crystal & space group & case & theory & remark & defect–dislocation interaction energy at defect charge q = +1, with attraction counted as positive [eV] \\
\hline
Si & Fd-3m & interstitial Cr at the perfect 60° dislocation, Burgers vector 1/2⟨110⟩, line along ⟨110⟩, glide plane (111), core structure: glide set, with a 5/7 ring and its core atoms paired along the line, one defect per 15.4 Å of line & r2SCAN meta-GGA & this method missed its lab check; the clean dislocation would itself be charged & 0.52 \\